Crystal & Symmetry & Case & Functional & Remark & Result \\
\hline
H_i in the interfacial region of Si3N4 on Si(111) & - & 0.9 Å into the amorphous Si3N4 from interface 1, bonded to 1 N at charge +1, bonded to 1 N at charge -1 & hybrid DFT (HSE06) & one site in one model; the H stays a proton, with its electrons on the stack's own atoms; this method missed its lab check & isotropic Si-29 hyperfine coupling constant of the atom with the largest spin density, charge state 0 -109.5 MHz \\
bare Ir(111) & - & band of the symmetric Ir-Al stretch of Al bonded to two C and three Ir (one mode per cell) at the reacting site before the step Cl* + AlMe2* → AlMe2Cl (earlier: AlMe2Cl monomer dissociates at its bond to Cl), 1.0 nm² cell & rev-vdW-DF2 & - & average length of the bonds undergoing the stretching vibration 2.486 Å \\
amorphous mixed oxide of indium, gallium and zinc in the atomic proportions 3:1:2 & - & In atom (with a share of the trapped electrons; neighbours O at 2.06, 2.15 and 2.16 Å; nearest metal In at 2.87 Å; 1.28 Å from the defect) at an O vacancy with one H 4.0 Å away (charge -1; as H on metal; the missing O was bonded to 2 In and 2 Zn; the metals nearest to the vacant site are In at 1.3 Å, In at 1.7 Å, In at 2.8 Å, Zn at 3.8 Å and Ga at 3.8 Å) & DFT (r2SCAN) & not checked against measurements; a learned potential made the glass; metals trap two of the electrons, and in HSE06 such forms are almost never as stable as charge +1; without the cell's charged background, about 0.2 eV higher per unit of positive charge; with the core hole its sign may differ & initial-state chemical shift of the In 1s binding energy from its mean in the defect-free film 0.06 eV; In 1s BE shift (initial state only, same atom, defective minus pristine) 0.36 eV \\
CaO & Fm-3m & cleavage on the (110) plane, with a stepped cut in a cell of 4.79 × 6.78 Å & r²SCAN+rVV10 on r²SCAN geometries & not checked against measurements & relaxed cleavage energy (sum over both faces, most stable structure found in r2SCAN) 2.87 J m-2 \\
HfZrO4 & Pc & F on O's site next to La on Zr's site, polar orthorhombic phase, Hf and Zr in alternate (001) planes, charge +1, spin 1/2, on the O site with 2 Hf and 1 Zr at a mean 2.11 Å, about C1 symmetry, nucleus: O with 2 Zr at 2.03 to 2.18 Å and 1 Hf at 2.14 Å, 4.55 Å from the atom with the most spin & PBEsol on HSE06 geometries & a lower, rearranged state exists & ¹⁷O isotropic hyperfine coupling constant -1.74 MHz; anisotropic part b of the ¹⁷O hyperfine interaction (A∥ = a_iso + 2b) -5.11 MHz; eQV_zz/h at the ¹⁷O nucleus 0.97 MHz; ∫(ρ↑ − ρ↓) dV over the atom's Voronoi cell 0.032 electrons \\
amorphous In-Zn oxide (In:Zn = 2:1) & - & O atom (bonded to 4 In; 2.93 Å from the defect) at an O vacancy (charge 0; the missing O was bonded to 3 In and 1 Zn; nearest metals In at 2.0 Å, In at 2.1 Å, In at 2.5 Å, Zn at 2.8 Å and In at 3.0 Å) & HSE06 on r²SCAN geometries & such values missed their lab check; a learned potential made the glass; it may ionize in a larger cell & ¹⁷O quadrupole coupling constant (C_Q) 1.63 MHz \\
C & Fd-3m & substitutional Si impurity paired with a substitutional B impurity, charge 0, spin 1/2, about C3v symmetry, nucleus: B with 3 C at 1.54 Å and 1 Si at 1.83 Å, part of the defect and with the most spin & hybrid DFT (HSE06) & - & e²qQ/h for ¹¹B 1.78 MHz; EFG asymmetry parameter η 0.00; ∫(ρ↑ − ρ↓) dV over the atom's Voronoi cell 0.311 electrons; site-projected net spin of s character (PAW sphere) 0.014 electrons; Np↑ − Np↓ in the atom's PAW sphere 0.223 electrons \\
a-InGaO (In:Ga = 2:1) & - & O atom (bonded to 3 In at 2.03 to 2.11 Å) (the lower in coupling of 2 such), defect-free, quenched sample 7 & DFT (r2SCAN) & such values missed their lab check; a learned potential made the glass & ¹⁷O quadrupole coupling constant (C_Q) 4.28 MHz; EFG asymmetry parameter η 0.79 \\